Simulation summary

Compound, Theory, Remark, Result
P63/mmc Hf(10-11) on P-43m Cu3NbSe4(110), r2SCAN+rVV10, -, shortest nearest-neighbor distance across the interface 2.57 Å; interface dipole -1.41 eV
film of Mg(0001) on Sn-terminated Zr2SnC(0001) (211 MAX structure), r2SCAN+rVV10, -, "interfacial work of separation 1.71 J/m²; min(W_sep, 2γ_metal) 1.33 J/m²; equilibrium contact angle 0 deg; film–substrate separation 2.58 Å"
Cr(110) (Im-3m)/As2Te3(001) (C2/m), r2SCAN+rVV10 with HSE06 band edges, this method failed a lab check: a barrier's change between two metals on one substrate, barrier height ΦBn -0.11 eV; barrier height ΦBp 0.77 eV
Rh(111) on La2SiO5(100) (X1 oxyorthosilicate structure), r2SCAN+rVV10, -, film–substrate separation 2.29 Å